DFT results

| formula | symmetry | case | method | remark | defect formation energy [eV] |
|---|---|---|---|---|---|
| Mg<sub>14</sub>ZrNi | P-6m2, No. 187 | neutral Mg-site vacancy (next to 10 Mg and 2 Zr), 32-atom supercell, referenced to the pure elements | PET-MAD-S 1.6 (machine-learned potential) | - | 1.16 |
| RaMn<sub>2</sub>O<sub>3</sub> | C2/m, No. 12 | neutral Mn-site vacancy, 36-atom supercell, referenced to the pure elements | r2SCAN+rVV10 | doubtful: it includes the strain energy of another functional's geometry | 1.54 |
| In<sub>2</sub>Ga<sub>3</sub>PSb<sub>4</sub> | Cm, No. 8 | neutral Sb-site vacancy (next to 3 Ga and 1 In), 30-atom supercell, referenced to the pure elements | DFT (r2SCAN) | doubtful | 2.53 |
| Hf<sub>2</sub>Ta<sub>2</sub>Se<sub>7</sub>Te | Pm, No. 6 | neutral interstitial Ta, 24-atom supercell, referenced to the pure elements | r2SCAN-L | doubtful: it includes the strain energy of another functional's geometry | 0.43 |
| V<sub>2</sub>Ru<sub>3</sub>Ir<sub>3</sub> | Pm, No. 6 | neutral Ir-site vacancy (site 1 of 3), 32-atom supercell, referenced to the pure elements | DFT-PBEsol | - | 3.23 |
| Mg<sub>2</sub>CdZnTe<sub>4</sub> | R3m, No. 160 | neutral Te-site vacancy (next to 1 Cd and 3 Zn), 32-atom supercell, referenced to the pure elements | hybrid DFT (HSE06) | - | 3.04 |
| Hf<sub>2</sub>TaSSe<sub>5</sub> | - | neutral Hf-site vacancy (next to 2 S and 4 Se) in a sheet, 27-atom supercell, referenced to the pure elements | BEEF-vdW | doubtful: it includes the strain energy of another functional's geometry | 4.76 |
| SnGe<sub>13</sub> | Imm2, No. 44 | neutral Ge-site vacancy (site 1 of 7), supercell of 28 atoms, under germanium-rich conditions | PET-OMAD-S (machine-learned potential) | - | 1.53 |
| ordered CdS<sub>0.25</sub>Se<sub>0.75</sub> | Pmm2, No. 25 | neutral F interstitial, 32-atom supercell, referenced to the pure elements | hybrid DFT (HSE06) | doubtful: it includes the strain energy of another functional's geometry | -1.09 |
| Ga<sub>4</sub>NAs<sub>3</sub> | Amm2, No. 38 | neutral As-site vacancy (site 2 of 2), 32-atom supercell, referenced to the pure elements | hybrid DFT (HSE06) | doubtful: it includes the strain energy of another functional's geometry | 1.83 |
| Pb<sub>7</sub>S<sub>3</sub>Se<sub>4</sub> | C2/m, No. 12 | neutral antisite Se on the S sublattice (site 2 of 2), 42-atom supercell, referenced to the pure elements | DFT (LDA) | doubtful: it includes the strain energy of another functional's geometry | 0.06 |
| BaTi<sub>4</sub>S<sub>8</sub> | R-3m, No. 166 | neutral O interstitial, 26-atom supercell, referenced to the pure elements | MS-B86bl | doubtful: it includes the strain energy of another functional's geometry | -0.57 |
| Au<sub>5</sub>Ag<sub>4</sub>In<sub>3</sub> | Cm, No. 8 | neutral antisite Au on the Ag sublattice (next to 3 Ag, 6 Au and 3 In), 36-atom supercell, referenced to the pure elements | PET-OMat-S (machine-learned potential) | - | -0.05 |
| V<sub>2</sub>MoCo | Fm-3m, No. 225 | neutral antisite vanadium on the Co sublattice, 32-atom supercell, referenced to the pure elements | r2SCAN+rVV10 | - | -0.17 |
| Mg<sub>5</sub>Pd | P4/mmm, No. 123 | neutral antisite Mg on the Pd sublattice, supercell of 24 atoms, under palladium-rich conditions | hybrid DFT (HSE06) | doubtful: it includes the strain energy of another functional's geometry | 2.59 |
| CaPd<sub>2</sub>P<sub>2</sub> | P2/m, No. 10 | neutral antisite P on the Pd sublattice (site 2 of 2), 30-atom supercell, referenced to the pure elements | DFT (r2SCAN) | - | 2.39 |
| Zr<sub>2</sub>PdNi<sub>3</sub>In<sub>2</sub> | P-4m2, No. 115 | neutral antisite Zr on the In sublattice, 32-atom supercell, referenced to the pure elements | PET-OMat-S (machine-learned potential) | - | 0.11 |
| ordered WS<sub>1.5</sub>Se<sub>0.5</sub> | Pc, No. 7 | neutral interstitial W, 48-atom supercell, referenced to the pure elements | optB86b-vdW | doubtful: it includes the strain energy of another functional's geometry | 5.11 |
| Sc<sub>5</sub>Ga<sub>2</sub>Si | Fmmm, No. 69 | neutral interstitial Ga, 32-atom supercell, referenced to the pure elements | MS0 | doubtful: it includes the strain energy of another functional's geometry | 1.02 |
| Ag<sub>4</sub>SnSe<sub>5</sub> | I4/m, No. 87 | neutral Ag-site vacancy, 40-atom supercell, referenced to the pure elements | MACE-MPA-0 (machine-learned potential) | - | 0.52 |
| In<sub>7</sub>AlPAs<sub>7</sub> | Pmm2, No. 25 | neutral In-site vacancy (site 5 of 7), 32-atom supercell, referenced to the pure elements | MACE-MPA-0 (machine-learned potential) | - | 3.18 |
| Hf2Ga2Al | Fdd2 | neutral Al-on-Hf antisite, 30-atom cell, from the pure elements | SevenNet-l3i5 (machine-learned potential) | - | 1.30 |
| K<sub>3</sub>Ir<sub>2</sub>O<sub>6</sub> | R-3, No. 148 | neutral Ir-site vacancy (site 1 of 3), 44-atom supercell, referenced to the pure elements | optB88-vdW | doubtful: it includes the strain energy of another functional's geometry | 2.04 |
| Mo3Pd13 | Amm2 | neutral Pd-on-Mo antisite (next to 1 Mo and 11 Pd), 32-atom cell, Mo-rich | rev-vdW-DF2 | doubtful: it includes the strain energy of another functional's geometry | 0.07 |